First-principles data

Crystal; System; Theory; Remark; Result
amorphous gallium zinc oxide with an atomic Ga:Zn ratio of 5:1; "O atom (bonded to 3 Ga; 2.96 Å from the defect) at interstitial H (charge +1; as a hydroxyl; nearest metals Ga at 2.4 Å, Ga at 2.6 Å, Ga at 2.6 Å, Ga at 2.8 Å and Ga at 3.4 Å)"; HSE06 on r²SCAN geometries; "such values missed their lab check; a learned potential made the glass; includes a lasting rearrangement of the glass"; ¹⁷O QCC (C_Q) 4.81 MHz
a-InGaZnO (In:Ga:Zn = 2:1:3); O atom (bonded to 1 In, 1 Ga and 2 Zn at 1.88 to 2.17 Å), defect-free, melt-quenched sample 2; r²SCAN; "such values missed their lab check; a learned potential made the glass"; "¹⁷O QCC (C_Q) -4.12 MHz; quadrupolar asymmetry 0.59"
a-InGaZnO (In:Ga:Zn = 1:1:2); "O atom (bonded to 2 Ga and 1 Zn; 3.22 Å from the defect) at interstitial H (charge +1; as a hydroxyl; nearest metals Zn at 2.5 Å, Zn at 2.6 Å, Zn at 2.6 Å, Zn at 2.9 Å and Zn at 3.0 Å)"; r²SCAN; "such values missed their lab check; a learned potential made the glass; includes a lasting rearrangement of the glass"; "¹⁷O QCC (C_Q) 6.21 MHz; quadrupolar asymmetry 0.20"
low-density amorphous InGaZnO4 (5.53 g/cm³); "O atom (bonded to 2 In, 1 Ga and 1 Zn; 3.49 Å from the defect) at interstitial H (charge +1; as a hydroxyl; nearest metals Ga at 2.5 Å, In at 2.7 Å, In at 2.7 Å, In at 2.8 Å and Zn at 3.1 Å)"; HSE06 on r²SCAN geometries; "such values missed their lab check; a learned potential made the glass"; ¹⁷O QCC (C_Q) 3.02 MHz
a-InGaZnO (In:Ga:Zn = 2:1:1); "O atom (bonded to 2 In and 2 Zn; 3.48 Å from the defect) at interstitial H (charge -1; as H on metal; nearest metals Zn at 1.7 Å, In at 1.9 Å, In at 2.6 Å, Zn at 2.7 Å and In at 3.0 Å)"; LAK on r²SCAN geometries; "such values missed their lab check; a learned potential made the glass; usually not the lowest form at this charge"; ¹⁷O QCC (C_Q) -1.84 MHz
a-InGaZnO (In:Ga:Zn = 1:3:6); "O atom (bonded to 1 Ga and 3 Zn; 3.24 Å from the defect) at interstitial H (charge -1; as a hydroxyl; nearest metals Zn at 2.4 Å, Zn at 2.5 Å, Zn at 2.6 Å, Ga at 2.6 Å and Zn at 3.0 Å)"; r²SCAN; "such values missed their lab check; a learned potential made the glass; metals trap two of the electrons, and in HSE06 such forms are almost never as stable as charge +1; includes a lasting rearrangement of the glass; the sign means little, as η is near 1"; "¹⁷O QCC (C_Q) 2.11 MHz; quadrupolar asymmetry 0.95"
a-InGaZnO (In:Ga:Zn = 1:2:1); "O atom (bonded to 3 In and 1 Ga; 3.81 Å from the defect) at interstitial H (charge +1; as a hydroxyl; nearest metals Zn at 2.5 Å, Zn at 2.5 Å, Zn at 2.5 Å, Ga at 3.2 Å and Ga at 3.2 Å)"; HSE06 on r²SCAN geometries; "such values missed their lab check; a learned potential made the glass"; ¹⁷O QCC (C_Q) -3.08 MHz
a-InGaZnO (In:Ga:Zn = 5:1:3); O atom (bonded to 2 In and 2 Zn at 1.99 to 2.17 Å), defect-free, melt-quenched sample 1; HSE06 on r²SCAN geometries; "such values missed their lab check; a learned potential made the glass"; ¹⁷O QCC (C_Q) -4.30 MHz